DD-RSH-CAM run on 2H-WSe2 [P63/mmc, hexagonal], Ir substituting for W finished: distance between Ir and its nearest neighbor Se in the +1 charge state = 2.44 angstrom, Ir dopant offset from the lattice site at q = +1 = 0.29 angstrom, distance between Ir and its nearest neighbor Se in the 0 charge state = 2.45 angstrom, Ir dopant offset from the lattice site at q = 0 = 0.30 angstrom, distance between Ir and its nearest neighbor Se in the -1 charge state = 2.40 angstrom, Ir dopant offset from the lattice site at q = -1 = 0.64 angstrom